Computed values

diamond-cubic Ge in Fd-3m, Mn on Ge's site, neutral, 3 unpaired electrons by r2SCAN -> on-site force constant of Mn along the softest direction 8.3 eV/Å², intermediate principal on-site spring constant k_mid of manganese 8.3 eV/Å², Mn self-force constant along the stiffest principal axis 10.4 eV/Å²